Simulation summary

Compound & Symmetry & Method & Result \\
\hline
ZrMgSc & No. 129 & r2SCAN & 3d-projected local density of states at the Fermi level per eV per scandium atom 0.82; 4d-projected local density of states at the Fermi level per eV per zirconium atom 1.05 \\
SrSbF & P21/m & r²SCAN+rVV10 & 4d-projected local density of states at the Fermi level per eV per strontium atom 0.068; 5s-projected local density of states at the Fermi level per eV per antimony atom 0.023; 5p-projected local density of states at the Fermi level per eV per antimony atom 0.27; 2p-projected local density of states at the Fermi level per eV per fluorine atom 0.004 \\
Al$_{4}$AuPt$_{3}$Ca$_{2}$ & No. 115 & r2SCAN & 3d-projected local density of states at the Fermi level per eV per calcium atom 0.46; 5d-projected local density of states at the Fermi level per eV per platinum atom 0.26; 5d-projected local density of states at the Fermi level per eV per gold atom 0.11; 3p-projected local density of states at the Fermi level per eV per aluminum atom 0.54 \\
WTa$_{14}$Zr & No. 65 & r2SCAN & 4d-projected local density of states at the Fermi level per eV per zirconium atom 1.34; 5d-projected local density of states at the Fermi level per eV per tantalum atom 1.08; 5d-projected local density of states at the Fermi level per eV per tungsten atom 0.62 \\
InPt$_{4}$Ba$_{2}$As$_{3}$ & No. 115 & r2SCAN & 5d-projected local density of states at the Fermi level per eV per barium atom 0.51; 5d-projected local density of states at the Fermi level per eV per platinum atom 0.47; 5s-projected local density of states at the Fermi level per eV per indium atom 0.089; 5p-projected local density of states at the Fermi level per eV per indium atom 0.57; 4s-projected local density of states at the Fermi level per eV per arsenic atom 0.057; 4p-projected local density of states at the Fermi level per eV per arsenic atom 0.54 \\
AgCuMg & No. 129 & r2SCAN & 3d-projected local density of states at the Fermi level per eV per copper atom 0.072; 4d-projected local density of states at the Fermi level per eV per silver atom 0.031 \\
Al$_{5}$IrHf & No. 123 & r2SCAN & 5d-projected local density of states at the Fermi level per eV per hafnium atom 0.69; 5d-projected local density of states at the Fermi level per eV per iridium atom 0.26; 3p-projected local density of states at the Fermi level per eV per aluminum atom 0.18 \\
Ag$_{8}$BaSe$_{6}$ & No. 148 & r²SCAN+rVV10 & 4d-projected local density of states at the Fermi level per eV per silver atom 0.30; 5d-projected local density of states at the Fermi level per eV per barium atom 0.20; 4p-projected local density of states at the Fermi level per eV per selenium atom 1.29 \\